Calculated properties

MACE-MPA-0 (machine-learned potential) gives orthorhombic NaLaTi2Se6 (space group Amm2) a lowest zone-center optical phonon frequency (negative if imaginary) of -54.69 cm^-1.
PET-MAD-S 1.6 (machine-learned potential) predicts that monoclinic Ge2SSe3 (space group C2) (+1.6% strain applied along the [001] axis) has a lowest zone-center optical phonon frequency (negative if imaginary) of 60.90 cm^-1.
PET-MAD-S 1.6+D3(BJ) (machine-learned potential) gives monoclinic YSc2GaN4 (space group P2/m) a lowest zone-center optical phonon frequency (negative if imaginary) of -105.2 cm^-1.
PBE predicts that rhombohedral ZnSiN2 (space group R3m) ((0001)-plane biaxial strain: +1.5%, cell clamped out of plane) has a lowest zone-center optical phonon frequency (negative if imaginary) of 168.1 cm^-1.
SevenNet-l3i5 (machine-learned potential) predicts that Zn2TiSiO6 (space group P4/mmm) has a lowest zone-center optical phonon frequency (negative if imaginary) of -325.2 cm^-1.
SevenNet-0 (machine-learned potential) predicts that rhombohedral LiMg2Co3O8 (space group R3m) has a lowest zone-center optical phonon frequency (negative if imaginary) of 131.5 cm^-1.
PBE+D4 predicts that gamma-CuCl (-1% strain applied along the [001] axis) has a lowest zone-center optical phonon frequency (negative if imaginary) of 136.3 cm^-1.
rigid-ion Morse (force field) gives tetragonal Li6ZnO4 (space group P4_2/nmc) a lowest zone-center optical phonon frequency (negative if imaginary) of 149.3 cm^-1.
PBE gives rhombohedral Cu3TeS3Cl (space group R3m) (+1% isotropic strain within the (11-20) plane) a lowest zone-center optical phonon frequency (negative if imaginary) of 54.00 cm^-1.
LDA predicts that tetragonal CsPbHBr2 (space group P4/mmm) (remark: doubtful) has a lowest zone-center optical phonon frequency (negative if imaginary) of -1124 cm^-1.
PBE gives a sheet of SnSb2Te4 (+2.4% biaxial strain in its plane) a lowest zone-center optical phonon frequency (negative if imaginary) of 29.18 cm^-1.
PBEsol predicts that tetragonal C3Si (space group P-4m2) (-1% isotropic strain within the (001) plane) has a lowest zone-center optical phonon frequency (negative if imaginary) of 470.3 cm^-1 and a mean electronic dielectric constant ε∞ of 7.235.